DFT results

formula	space group	functional	conduction-band effective mass [m₀]
Cs$_3$Fe$_2$S$_4$	Pnma	r2SCAN+rVV10	35.00
PaS$_2$I	Pmmn	r2SCAN+rVV10	3.90
KNaVSe$_3$	C2/c	r2SCAN+rVV10	3.00
Cs$_3$Sm(PO$_4$)$_2$	P$\bar{3}$m1	r2SCAN meta-GGA	0.68
HgGeAsBr	P3m1	r2SCAN+rVV10	0.35
BiCrCl$_6$	C2	r2SCAN+U+rVV10	9.20
BaSnN$_2$	I$\bar{4}$2d	r2SCAN meta-GGA	0.34
C13H13N5S	P-1	r2SCAN+rVV10	25.00
MnPaAsO$_6$	P$\bar{3}$1c	r2SCAN+U	17.00
Ca$_2$SF$_2$	P$\bar{3}$m1	r2SCAN meta-GGA	0.72
C12H13F3N2O4	P21	r2SCAN+rVV10	7.50
β-rubidium carbonate	Pnma	r2SCAN meta-GGA	0.59
BaHo2PdO5	P4/mbm	r2SCAN meta-GGA	3.20
Na$_2$LiMn(CO$_3$)(PO$_4$)	P2$_1$/m	r2SCAN+U	0.59
LiCm$_2$RuO$_6$	P2$_1$/c	r2SCAN meta-GGA	1.90
NiMn$_2$Fe$_3$(PO$_4$)$_6$	P1	r2SCAN+U	2.70